HSE06 on r2SCAN geometries run on Sb-doped Si3Ge (P-4m2, 2.08% of Si sites substituted, 7.5×10²⁰ cm⁻³), ordered alloy, periodic array of neutral dopants, site beside 2 Si and 2 Ge, at the undoped r2SCAN lattice, site symmetry mm2, no spin-orbit coupling (remark: not checked against measurements; another form is close in energy, and other methods may prefer it) finished: Fermi level relative to the conduction band minimum in the rigid-band model of the undoped host with the same number of electrons = 0.404 eV, DOS(E_F) of the pristine host under equivalent rigid-band electron doping = 4.1e+21 per eV per cm³
LAK on r2SCAN geometries run on 4H-SiC:Sb (P63mc, [Sb] = 1.0×10²¹ cm⁻³, 2.08% of Si sites), periodically repeated neutral dopants, h site coordinated by 4 C, r2SCAN lattice constants of the pristine host, site symmetry 3m, no SOC (remark: not checked against measurements; another form is close in energy, and other methods may prefer it) finished: Fermi level position with respect to the conduction band edge (E_F − E_c) = 0.330 eV
LAK on r2SCAN geometries run on Ia-3 phase of In2O3 in which hydrogen substitutes for 4.17% of the oxygen atoms (1.9×10²¹ dopants per cm³), periodic neutral impurities, r2SCAN lattice of the undoped host, spin-orbit coupling neglected (remark: not checked against measurements; the Fermi level is uncertain) finished: Fermi level position with respect to the conduction band edge (E_F − E_c) = 1.201 eV
LAK on r2SCAN geometries run on P63mc ZnO containing 1.2×10²¹ cm⁻³ of Sb_Zn substitutional defects (2.78% of Zn sites), neutral dopant in a 3m configuration, repeated periodically, cell clamped at the dopant-free r2SCAN lattice, SO coupling ignored (remark: not checked against measurements; another form is close in energy, and other methods may prefer it) finished: E_F − E_C (undoped host with the same number of electrons in jellium) = 1.185 eV
r²SCAN run on P63mc ZnO containing 2.6×10²¹ cm⁻³ of La_Zn substitutional defects (6.25% of Zn sites), periodic neutral impurities, r2SCAN lattice of the undoped host, spin-orbit coupling neglected (remark: not checked against measurements; the Fermi level is uncertain) finished: Fermi level position with respect to the conduction band edge (E_F − E_c) = 1.687 eV
TASK on r2SCAN geometries run on 3C polytype of SiC (F-43m) with nitrogen substituting for 3.7% of the carbon at a dopant density of 1.8×10²¹ cm⁻³, periodic neutral impurities, r2SCAN lattice of the undoped host, spin-orbit coupling neglected (remark: not checked against measurements) finished: Fermi level relative to the conduction band minimum in the rigid-band model of the undoped host with the same number of electrons = 0.761 eV, DOS(E_F) of the pristine host under equivalent rigid-band electron doping = 4e+21 per eV per cm³
r2SCAN on r2SCAN+rVV10 geometries run on chlorine-doped 2H-WS2 (P63/mmc) at a doping level of 5.7×10²⁰ atoms/cm³ (1.56% S-site substitution), layered crystal in bulk form, neutral dopant superlattice, r2SCAN+rVV10 cell parameters of the undoped host, SOC excluded (remark: not checked against measurements) finished: Fermi level relative to the conduction band minimum in the rigid-band model of the undoped host with the same number of electrons = 0.133 eV, DOS(E_F) of the pristine host under equivalent rigid-band electron doping = 6.8e+21 per eV per cm³
LAK on r2SCAN geometries run on SnO2:Br (P42/mnm, 2.08% of the O sublattice, [Br] = 1.1×10²¹ cm⁻³), periodic array of neutral dopants, at the undoped r2SCAN lattice, site symmetry m, no spin-orbit coupling (remark: not checked against measurements; another form is close in energy, and other methods may prefer it) finished: E_F − E_C (undoped host with the same number of electrons in jellium) = 1.253 eV
LAK on r2SCAN geometries run on InGaZnO4:Hf (R3m, 11.1% substitution on the Ga site, [Hf] = 1.4×10²¹ cm⁻³), periodically doped crystal, Ga and Zn segregated by layer, neutral dopants, cell held at the pristine r2SCAN size and shape, no spin-orbit interaction (remark: not checked against measurements) finished: Fermi level position with respect to the conduction band edge (E_F − E_c) = 1.271 eV